DFT results

InPd5As [No. 123] | DFT (PBE) | DOS within ~0.2 eV of E_F: 0.158 states/eV per atom
La2NiSi6 [Amm2], on the lattice of La2PtSi6 | DFT (PBEsol) | DOS within ~0.2 eV of E_F: 0.365 states/eV per atom
Co3Cu5 [No. 187], pressurized to 12 GPa | DFT (PBEsol) | DOS within ~0.2 eV of E_F: 1.220 states/eV per atom | spin polarisation near the Fermi level: -75.70 % | max. atomic spin moment m_s: 1.568 μ_B
K6CSe [No. 187] | DFT (PBE) (remark: doubtful) | DOS within ~0.2 eV of E_F: 0.443 states/eV per atom
Ni2GeSi [Pmn21] | RPBE | DOS within ~0.2 eV of E_F: 0.313 states/eV per atom
CdPbSe2 [P4mm], at 4 GPa | rev-vdW-DF2 | DOS within ~0.2 eV of E_F: 0.249 states/eV per atom | average electron speed at the Fermi level: 3.847 10⁵ m/s
Cu3Ni [No. 166] | DFT-LDA | DOS within ~0.2 eV of E_F: 0.514 states/eV per atom
ordered Ti0.5Hf0.5SSe [No. 10] | DFT (PBEsol) (remark: doubtful) | DOS within ~0.2 eV of E_F: 0.159 states/eV per atom
TaZr4C5 [No. 139] | DFT (PBE) | DOS within ~0.2 eV of E_F: 0.198 states/eV per atom
fcc iridium [No. 225] | optB88-vdW | DOS within ~0.2 eV of E_F: 0.941 states/eV per atom | average electron speed at the Fermi level: 7.806 10⁵ m/s | Hill shear modulus: 222.4 GPa | aggregate Young's modulus Y (VRH): 551.0 GPa | elastic constant C11: 589.3 GPa | elastic constant C12: 232.9 GPa; vs experimental value: shear modulus = 209 GPa (fcc), Young's modulus = 517 GPa (polycrystal, annealed), C11 = 580 GPa (single crystal, 300 K), C12 = 242 GPa (single crystal, 300 K)
Sn2AsBr [Amm2], +3% uniaxial strain along [100] | DFT-LDA (remark: doubtful) | DOS within ~0.2 eV of E_F: 0.097 states/eV per atom
antiperovskite InSc3N | DFT (PBE) | DOS within ~0.2 eV of E_F: 0.449 states/eV per atom
MnFe3 [C2/m] | TPSS | DOS within ~0.2 eV of E_F: 1.625 states/eV per atom | average electron speed at the Fermi level: 2.921 10⁵ m/s
WIrO5 [No. 38], under uniaxial strain of -2% in the [010] direction | DFT (PBE) | DOS within ~0.2 eV of E_F: 0.237 states/eV per atom
Al3AsSe3 [No. 160] | revPBE | DOS within ~0.2 eV of E_F: 0.535 states/eV per atom
Cd2SnS2Te [Imm2] | LAK | DOS within ~0.2 eV of E_F: 0.111 states/eV per atom
WGeSi [No. 107] | LAK | DOS within ~0.2 eV of E_F: 0.084 states/eV per atom
AgAuCd2Bi2 [R3m] | WC | DOS within ~0.2 eV of E_F: 0.360 states/eV per atom
Heusler InAg2Li [No. 225] | SCAN | DOS within ~0.2 eV of E_F: 0.267 states/eV per atom | average electron speed at the Fermi level: 12.97 10⁵ m/s
CrTi3ZrN5 [I4mm], -1.6% biaxial strain in the (001) plane | r2SCAN+rVV10 | DOS within ~0.2 eV of E_F: 0.341 states/eV per atom | spin polarisation near the Fermi level: -11.01 % | max. atomic spin moment m_s: 2.194 μ_B
GePb8C [No. 44] | DFT (PBE) | DOS within ~0.2 eV of E_F: 0.433 states/eV per atom
hexagonal nickel monoselenide [No. 194], biaxially strained by +1% in the (11-20) plane | DFT (PBE) | DOS within ~0.2 eV of E_F: 0.598 states/eV per atom
W2Mo2Ru3Rh [Pm], -3.6% uniaxial strain along [100] | DFT (PBE) | DOS within ~0.2 eV of E_F: 0.819 states/eV per atom
PtZrP2Br2 [No. 6] | rVV10 (remark: doubtful) | DOS within ~0.2 eV of E_F: 0.420 states/eV per atom
AlCoRuTa [No. 99] | DFT (PBEsol) | DOS within ~0.2 eV of E_F: 0.568 states/eV per atom | average electron speed at the Fermi level: 3.288 10⁵ m/s | Hill shear modulus: 95.71 GPa | aggregate Young's modulus Y (VRH): 251.5 GPa | elastic constant C11: 328.4 GPa | elastic constant C12: 189.1 GPa
WC-type niobium(III) nitride, [1-100]–[11-20] shear strain: +3.6% | optB88-vdW | DOS within ~0.2 eV of E_F: 0.112 states/eV per atom | total energy per atom referenced to zero strain: 8.065 meV per atom | shearing stress: 6.627 GPa
SiPb [No. 119] | r2SCAN meta-GGA | DOS within ~0.2 eV of E_F: 0.452 states/eV per atom | average electron speed at the Fermi level: 11.89 10⁵ m/s
ordered W0.5Mo0.5 [No. 65], biaxially strained by +1% in the (001) plane | DFT-LDA (remark: doubtful: the k-mesh, or the interpolation on it, may be too coarse) | DOS within ~0.2 eV of E_F: 0.550 states/eV per atom
In2Au [No. 225] | DFT (PBEsol) | DOS within ~0.2 eV of E_F: 0.349 states/eV per atom | average electron speed at the Fermi level: 11.35 10⁵ m/s | Hill shear modulus: 22.00 GPa | aggregate Young's modulus Y (VRH): 59.72 GPa | elastic constant C11: 94.27 GPa | elastic constant C12: 57.23 GPa
ordered Sr0.5Ca0.5MnBi2 [No. 99], under uniaxial strain of -2.4% in the [100] direction | DFT (PBE) (remark: not the ground state; doubtful) | DOS within ~0.2 eV of E_F: 0.698 states/eV per atom
La2Sb [No. 139] | DFT (PBEsol) | DOS within ~0.2 eV of E_F: 1.331 states/eV per atom | Hill shear modulus: 31.06 GPa | aggregate Young's modulus Y (VRH): 78.89 GPa | elastic constant C11: 87.81 GPa | elastic constant C12: 39.19 GPa | elastic constant C13: 36.89 GPa
ordered Mg0.75Zn0.25Se [No. 221] | DFT (PBE) (remark: doubtful) | DOS within ~0.2 eV of E_F: 0.054 states/eV per atom